When a surface Hf atom (bonded to 4 O and 2 F, and to N of the adsorbate; 0.9 Å below the adsorbate-free surface's top heavy atom; one of 2 alike) beside intact adsorbed HfCp(NMe2)3 on surface-fluorinated monoclinic HfO2(001) bearing 7.6 bridging fluorine atoms per square nanometer (areal coverage of 0.95 per square nanometer) is calculated with r2SCAN ΔSCF on r2SCAN+rVV10 geometries (remark: its lab check passed, but had no case like this; one of several forms of this termination; the surface is metastable, as it has a lower form; its calibration, in a metal, may not carry over; less sure for a transition metal in a compound), the Hf 4f7/2 core ionization energy (relative to the vacuum level of the surface with no adsorbate, calibrated using one experimental peak) is 22.51 eV.

We ran r2SCAN+rVV10 on the reaction Si-Si + H2 → Si-H + H-Si of one molecule with one Si-Si bond in silicon-rich a-SiN:H ([H] = 13 at.%, cell composition Si52N56H16) (one 2.6 Å bond screened for low saddle-point energy, nearest neighbours 2 N plus 2 Si for the attacked Si and 1 N plus 3 Si for the leaving Si, whose remaining bonds lie 109°, 112° and 126° from this one) (remark: the glass is a bond-switching model; other bonds change too) and found that its ZPE(TS) − ZPE(free gas) − ZPE(empty glass) is 0.10 eV.

We ran r2SCAN on r2SCAN+rVV10 geometries on a C atom (in C2H5S; bonded to 3 H and C) of reacted EtSH (split into C2H5S (on Zr) and H (on O)) on bare monoclinic ZrO2(001) (coverage 0.93 per nm²) (remark: the surface is metastable, as it has a lower form; other products may be lower) and found that its C Bader charge (ground state) is 0.07 e, its Bader charge of C with the core hole (hole charge included) is -1.07 e and its ΔN_Bader of the adsorbate (core-hole state minus ground state, overestimates charge transfer) is 0.17.

When the cleavage of the Sn–O bond by H2O2 (O–O bond retained) in water for the Sn(OH)3-OSn(OH)3 cluster model of SnO2 (pathway with the entering group first bound to the metal, at 1 M etchant with 3 more explicit waters) is calculated with LC-ωPBE-D3(BJ)/SMD//B3LYP-D4 (remark: this method missed its lab check; the metal has fewer neighbors than in many solids, so may react far more easily than its film; the metal may hold too few waters; ωB97M-V's barriers on metals are below measured ones; forms with a further bridge, which can be much lower, were left out), the maximum Gibbs energy rise from the reactants or any minimum to a later transition state at 25 °C is 41.9 kJ mol⁻¹ and the log10 k (Eyring, per bond, k in s⁻¹, 25 °C, 1 M etchant) is 5.5.

We ran rev-vdW-DF2 on Rh(cod)Cp adsorbed on Rh(211) precovered with 7.3 CO per nm² (1.78 nm² cell, cod: 1,5-cyclooctadiene) (remark: this method missed its lab check on clean surfaces) and found that its formation energy (against Rh(cod)Cp(g)) is -1.99 eV and its adsorption energy difference from the bare surface (positive if weaker) is 1.18 eV.

We ran HSE06 on C on Ga's site with added H near the interface of Al2O3 on cation-terminated In0.5Ga0.5As(001) (2.9 Å into the In0.5Ga0.5As from interface 1, the upper cation-terminated (001) face of In0.5Ga0.5As against Al2O3) (remark: one site in one model; the defect moves or rebonds away from this site) and found that its total spin magnetic moment (q = 0) is 0.00 μ_B.

When a substitutional Pt impurity adjacent to a substitutional S impurity in c-Si (charge -2, C1 symmetry, atom: the defect's S, with 2 Si as neighbours) is calculated with r2SCAN, the ∠(Si–S–Si) is 125 deg.

When C_O-H complex near the a-SiO2/a-InGaZnO4 interface (1.7 Å into the a-InGaZnO4 from interface 1) is calculated with HISS (remark: one site in one model; one charge is only metastable; the passivant doesn't stay bonded at the defect; includes a wider rearrangement of the stack; an unsure charge correction; the same calculation in HSE06 missed its lab check), the (+5/+4) charge transition level above the VBM of amorphous InGaZnO4 is 5.19 eV.

When cleavage through a sheet of Ag on Cu sites in the (111) plane of Cu [Fm-3m] (2.01 Ag per nm² or 1 per 9 primitive cells of the plane, neutral cell, cut between atomic planes 2.06 Å apart) is calculated with RPBE on rescaled r2SCAN geometries (remark: not checked against measurements), the relaxed work of separation W_sep (both surfaces combined) is 2.08 J/m^2.

When Ni substituting for Si at the coincidence interface of C54 TiSi2(001) with Si-terminated 3C-SiC(111) (substituting for Si 3.2 Å from the interface plane, one solute atom per 0.59 nm², matched at 3:7 surface cells, rotated by 10.7°, SiC strained by 1.6% and 1%, with a the shortest axis and c the longest) is calculated with r2SCAN (remark: not checked against measurements; an idealized interface, with no sites tried inside the SiC), the ΔE_seg from a substitutional site in bulk TiSi2 (negative = attractive) is -1.49 eV.

We ran HSE06 ΔSCF on r2SCAN+rVV10 geometries on an O atom (bonded to Si and Ge of the surface) of reacted RuO4 (split into O2Ru (on Ge and Si), O (on Ge and Si) and O (on Si)) on Si0.5Ge0.5(100)-(2×1), with one Cl on each dimer atom (coverage 0.82 per nm²) (remark: not checked against measurements; one random arrangement of the alloy; other products may be lower) and found that its E_B(O 1s) − E_B(O 1s, O bonded to Ru in RuO4 gas) is -2.83 eV.

When Cd on Ga's site next to Fe on Ga's site in wurtzite GaN [P63mc] (charge 0, spin 2, about C1 symmetry, nucleus: N with 3 Ga at 1.95 to 1.97 Å and 1 Fe at 1.96 Å, 1.96 Å from the atom with the most spin) is calculated with r2SCAN on HSE06 geometries, the ¹⁴N nuclear quadrupole coupling constant is -0.72 MHz and the Voronoi spin population of the atom is 0.181 electrons.

We ran ωB97M-V/SMD//B3LYP-D4 with no outer waters on the aqueous conversion of [Cr(NH3)(H2O)5]²⁺ (octahedral, quintet) to [Cr(NH3)(H2O)3]²⁺ (square planar, quintet) (water gained or lost referenced to the liquid) (remark: not checked against measurements) and found that its ΔG° at 25 °C is 17.2 kJ mol⁻¹.

We ran r2SCAN+rVV10//rev-vdW-DF2 on the dissociation of adsorbed SiH3N(CH3)2 into adsorbed SiH2N(CH3)2 and adsorbed H on the Si-terminated (011) surface of MnP-type RhSi (b < a < c setting) precovered with 10.1 F per nm² (simulation cell of 1.58 nm² in the surface plane) (remark: the same calculation in rev-vdW-DF2 missed its lab check on clean surfaces' barriers; the layer has a lower arrangement that the search missed; the surface itself rearranges; counts from the reactant's rearranged layer; may include a further rebuilding of the surface; it binds differently on the clean surface) and found that its change in transition-state energy from the clean surface, with both energies relative to the gas is 1.08 eV.

We ran r2SCAN on an O atom (bonded to 1 In and 3 Ga; 3.17 Å from the defect) at an O vacancy holding one H (charge +1; as H on metal; the missing O was bonded to 2 Ga; nearest metals Ga at 1.8 Å, Ga at 2.0 Å, Ga at 2.7 Å, In at 3.3 Å and In at 3.6 Å) in In-Ga-O in the amorphous phase (In:Ga at. ratio 1:2) (remark: not checked against measurements; a learned potential made the glass; without the cell's charged background, about 0.2 eV higher per unit of positive charge; with the core hole its sign may differ) and found that its initial-state O 1s core-level binding energy shift relative to the O average in the defect-free film is 0.90 eV and its initial-state O 1s core-level binding energy shift relative to the same atom in the defect-free structure is 0.19 eV.

When an unsupported 6-cation-layer (001) slab cleaved from ferroelectric o-Hf0.5Zr0.5O2 (Pca21) (polarization along c, alternating Hf and Zr planes, 1×2 surface cell, 2 × (OH⁻ on +P, H⁺ on −P), 2 In on Hf sites and 1 O vacancy per 53 Å² cell, dopants mid-film) is calculated with one-shot HSE06 on r2SCAN+rVV10 orbitals and geometries (remark: not checked against measurements; includes a rearrangement of a face), the ΔE_sol per In, C-type In2O3 → m-HfO2 is 0.158 eV per In.

When the hydrolysis of the Si–C bond in Si(OH)3-CH2SiH3 (a cluster model of SiC or SiCO) by water in aqueous solution (model with 6 extra explicit waters, reacting associatively in pure water) is calculated with PBE0-D3(BJ)/SMD//B3LYP-D4 (remark: this method missed its lab check; in ωB97M-V/SMD it lies below a neighboring minimum, so is no barrier from that side), the G_rel of the 1st TS (forming Si–O bond, 25 °C, zero at separated reactants) is 66.8 kJ mol⁻¹.

We ran HSE06 on an O vacancy adjacent to the H interstitial in low quartz (SiO2) (μ_tot(q = 0) = 1 μB, μ_tot(q = -1) = 0 μB, q = 0 in a metastable atomic configuration) (remark: one charge is never the lowest (negative U); other motions may carry the capture; the carrier moves to other atoms on the way, and a lower barrier may exist; one vibration describes it poorly; such barriers missed their lab check, and real ones can be far lower) and found that its Marcus barrier for hole capture in charge state -1 is 0.76 eV.

We ran r2SCAN+rVV10 on the band of the Si-O stretch of OH bonded to Si (mixed with the motion of the slab's own bonds; bend of OH bonded to Si; 7 modes per cell) at the reacting site after the step O-H* + MoO2Cl2 → O-MoO2Cl* + HCl on OH-terminated 4H-SiC(0001) (one OH per surface Si atom) (lateral cell size 1.0 nm²) (remark: an idealized termination; the product may have lower forms) and found that its lowest harmonic frequency in the band is 828 cm-1, its maximum harmonic wavenumber among the band's modes is 909 cm-1, its harmonic wavenumber for polarization perpendicular to the surface is 891 cm-1 and its harmonic vibrational wavenumber for polarisation in the surface plane is 880 cm-1.

When the reaction [Al(C6H4O2)2(H2O)2]⁻(aq) + C6H4O2²⁻(aq) ⇌ [Al(C6H4O2)3]³⁻(aq) + 2 H2O (ligand, in any protonation state: catecholate) is calculated with ωB97M-V/C-PCM//B3LYP-D4 with no outer waters (remark: the same calculation in ωB97M-V/SMD missed its lab check), the log K for binding at 25 °C is 24.7.

When the oxidative addition reaction RhCl(PF3) + H2S → RhH(SH)Cl(PF3) in the gas phase is calculated with ωB97X-D3(BJ), the transition-state entropy at 298 K and 1 bar relative to the separated reactants, singlet path is -159.8 J/(mol K) and the ΔZPE‡, singlet, vs. separated reactants is 4.4 kJ mol⁻¹.

We ran optB88-vdW on rev-vdW-DF2 geometries on an ordered monolayer of the amine C12H27N (R-NH2 → RNH2*, R = dodecyl) on pristine Ti(0001) (Γ = 5.39 molecules nm⁻², 2/cell) (remark: not checked against measurements; r2SCAN+rVV10's magnetism here may be an artefact; noisy by about 0.05 eV) and found that its surface work function prior to functionalisation is 4.58 eV.

When an O atom (neighbours Zn at 2.02 Å (which has 4 O), In at 2.14 Å (6 O), In at 2.18 Å (6 O)) in In-Zn-O in the amorphous phase (In:Zn at. ratio 1:2) (quenched sample no. 5, free of defects, convolved with a 1 eV broadening function, energies calibrated on the observed peak of ZnO) is calculated with LAK with a full core hole on r2SCAN geometries (remark: such values missed their lab check; a learned potential made the glass), the photon energy at which the O K-edge absorption cross section first reaches 0.25 Mb is 530.97 eV, the O K-edge absorption centroid position in the 528–548 eV window is 538.18 eV, the O K-edge XAS peak position (1st of 4 peaks) is 532.8 eV, the photon energy of O K-edge absorption peak 2 of 4 is 538.5 eV, the O K-edge XANES peak position (peak 3 of 4) is 541.9 eV and the O K-edge XAS peak position (4th of 4 peaks) is 546.7 eV.

When the etch reaction GaF3(s) + N2H4(g) → GaF3(N2H4)(g) of bulk GaF3 [R-3c] is calculated with RPBE//r2SCAN+rVV10 (remark: only r2SCAN+rVV10 has a lab check's verdict), the overall energy of reaction per atom etched is -0.15 eV.